DFT results

AsBeLi in P4/nmm
functional: r2SCAN meta-GGA
volumetric heat capacity at 298 K in the harmonic approximation (r2SCAN): 2.43 MJ/(m³·K)

dilithium oxide (Li2O) in Fm-3m
functional: r2SCAN meta-GGA
volumetric heat capacity at 298 K in the harmonic approximation (r2SCAN): 3.57 MJ/(m³·K)